We ran LC-ωPBE-D3(BJ)/SMD//B3LYP-D4 on the aqueous reaction HF + Si(OH)(SiH3)2(SnH3) → SiF(OH)(SiH3)(SnH3) + SiH4 (undissociated molecules at 1 mol/L in pure water, no explicit solvent) (remark: checked against only a few measurements; the continuum hydrates HF too weakly) and found that its ΔG at 25 °C is -115.4 kJ/mol.
When the reaction of H$_{2}$O$_{2}$ with GeHF$_{2}$(SiH$_{3}$) in water to give H$_{2}$O and GeF$_{2}$(OH)(SiH$_{3}$) (undissociated molecules at 1 mol/L in pure water, no explicit solvent) is calculated with ωB97M-V/SMD//B3LYP-D4 (remark: checked against only a few measurements), the ΔG at 25 °C is -381.8 kJ/mol and the electronic energy difference ΔE$_{el}$ (products minus reactants) is -397.8 kJ/mol.
When the aqueous reaction H2O + H16OSi10 (SMILES O[SiH]1[SiH]2[SiH2][SiH]3[SiH2][SiH]([SiH2]2)[SiH2][SiH]1[SiH2]3) → H16O2Si10 (SMILES O[Si]1(O)[SiH]2[SiH2][SiH]3[SiH2][SiH]([SiH2]2)[SiH2][SiH]1[SiH2]3) + H2 (undissociated molecules at 1 mol/L in pure water, no explicit solvent) is calculated with r2SCAN-D4/SMD//B3LYP-D4 (remark: checked against only a few measurements), the ΔG at 25 °C is -79.0 kJ/mol.
When HCl(aq) + Ga(OH)$_{2}$(OGa(OH)$_{2}$(H$_{2}$O))(H$_{2}$O)(aq) → GaCl(OH)$_{2}$(H$_{2}$O)(aq) + Ga(OH)$_{3}$(H$_{2}$O)(aq) (undissociated molecules at 1 mol/L in pure water, no explicit solvent) is calculated with ωB97M-V/SMD//B3LYP-D4 (remark: checked against only a few measurements), the ΔG at 25 °C is -27.5 kJ/mol and the electronic energy difference ΔE$_{el}$ (products minus reactants) is -21.0 kJ/mol.